Computed values

compound & case & functional & remark & indium-115 quadrupolar coupling C_Q [MHz] & asymmetry parameter of the nuclear quadrupole interaction \\
\hline
low-density a-InGaZnO$_4$ (ρ = 5.53 g/cm³) & In atom (neighbours O at 2.06, 2.08, 2.17 and 2.25 Å; H at 1.88 Å; nearest metal In at 3.09 Å; 1.88 Å from the defect) at an O vacancy holding one H (charge +1; as H on metal; the missing O was bonded to 2 In and 1 Ga; nearest metals In at 2.0 Å, In at 2.2 Å, Ga at 2.9 Å, Ga at 3.1 Å and Zn at 3.2 Å) & LAK on r²SCAN geometries & such values missed their lab check, which had only other elements; a learned potential made the glass & 191 & 0.78 \\